(101) C16 Zr<sub>2</sub>Rh surface, d<sub>slab</sub> = 8.4 Å | r2SCAN | average distance from each atom to its closest neighbor 2.653 angstrom | separation of the film's two opposite outermost atomic planes 6.943 angstrom | minimum interatomic distance 2.605 angstrom
GaAlSb<sub>2</sub> in P-4m2 | LDA | theoretical E<sub>g</sub> 0.2 eV
Na3LiC2O6 in Cm | MACE-MPA-0+D3(BJ) (machine-learned potential) | ΔE<sub>f</sub> -1.9 eV/atom
NiAl<sub>7</sub> in I4/mmm, Ga at the Al position (next to 12 Al), 3.57% Ga doping | PBEsol | a 3.947 angstrom | unit-cell edge length c 15.38 angstrom | average nearest-neighbor distance at the 12-coordinate dopant site 2.832 angstrom | atomic volume change ΔΩ/Ω<sub>0</sub> 0.050 %
YScAl2O6 in R3 | rSCAN (remark: doubtful) | orientationally averaged effective hole mass (harmonic average) 1.802 m_e
NiAl in P2<sub>1</sub>3 | MACE-MPA-0 (machine-learned potential) | ΔE<sub>f</sub> -0.6 eV/atom [expt.: NiAl (Pm-3m): formation enthalpy = -28.1 kcal/mol (298 K)]
Sb<sub>4</sub>Se<sub>3</sub>SI<sub>4</sub> in Pm | PBE+D3(BJ) | average volume per atom 30 Å³/atom
Ga5AlAsSb5 in Cm, Sn substituting for Ga (site 4 of 5), 10% Sn | PBE | a 16.16 angstrom | b-axis lattice constant 4.405 angstrom | unit-cell edge length c 10.40 angstrom | average nearest-neighbor distance at the 4-coordinate dopant site 2.826 angstrom | atomic volume change ΔΩ/Ω<sub>0</sub> 2.419 %